Computed values

According to PET-OMAD-S (machine-learned potential), Zn substituting for Ge in Ti2SiGe (space group P2/m) (under +1.5% of biaxial strain in the (001) plane (on the ordered crystal's own axes), 1 in 6) has a substitutional energy of 0.3 eV.
At the MACE-MPA-0 (machine-learned potential) level, a V(B)^× center (site 3 of 3) in Al2B3N5 (space group R3m) (40-atom cell, from the pure elements) shows a formation energy E_f of 5.1 eV.
According to DFT (PBEsol), hcp Ru (space group P63/mmc) has a cell length a of 2.691 Å and a unit-cell parameter c of 4.241 Å. As measured, it has a = 2.706, c = 4.28 Å (powder, 293 K, X-ray diffraction).
At the DFT (PBEsol) level, the (111) facet of bcc molybdenum (9.9 Å film) shows an average nearest-neighbor distance of 2.567 Å, a slab thickness between the outermost nuclei of 8.522 Å and a shortest interatomic contact of 2.446 Å.
At the DFT (PBEsol) level, an In(Ti) center in Mg2TiGeO6 (space group R3) (1 in 4) shows a substitutional energy of 6.9 eV.
At the DFT-LDA level, W substituting for Ta in ferroelectric LiTaO3 (space group R3c) (1 in 8) (remark: doubtful) shows a total magnetization of the cell of 0.323 Bohr magnetons and a largest local magnetic moment (spin contribution) of 0.156 Bohr magnetons.
According to HSEsol, the (110) facet of zinc-blende aluminum arsenide (6.0 Å film) has an ionization potential of 5.9 eV. Experimentally, AlAs (F-43m) has an ionisation energy of 6 eV.
At the MACE-MPA-0 (machine-learned potential) level, the (11-20) facet of ordered Hg0.8Zn0.2S (space group R3m) (4.2 Å film) shows a surface energy σ of 0.1 J/m².